{"compound": "carbon atom adsorbed on the (101̄0) surface of ruthenium", "system": "1.4 C atoms/nm², most stable site", "method": "rev-vdW-DF2", "wavenumber ν̃ of the lowest of three localised carbon vibrations in a static lattice [cm^-1]": 297, "second lowest of the three C normal-mode frequencies in a rigid host [cm^-1]": 451, "wavenumber ν̃ of the highest of three localised carbon vibrations in a static lattice [cm^-1]": 544}
{"compound": "C at a subsurface interstitial site of the Co/Si-terminated CoSi(100) surface", "system": "1.3 C atoms/nm², most stable site up to 2.15 Å deep", "method": "rev-vdW-DF2", "wavenumber ν̃ of the lowest of three localised carbon vibrations in a static lattice [cm^-1]": 284, "second lowest of the three C normal-mode frequencies in a rigid host [cm^-1]": 550, "wavenumber ν̃ of the highest of three localised carbon vibrations in a static lattice [cm^-1]": 663}
{"compound": "transition state for diffusion of C into the Si-terminated C54-TiSi2(111) surface", "system": "axes a < b < c, 1.5 C atoms/nm², between its most stable site up to 2.15 Å deep and that 2.15 to 4.3 Å deep", "method": "rev-vdW-DF2", "remark": "the clean surface is partly reconstructed", "wavenumber ν̃ of the lower of two localised C modes across the path in a static lattice [cm^-1]": 322, "higher frequency of the two C modes orthogonal to the reaction coordinate in a rigid host [cm^-1]": 856}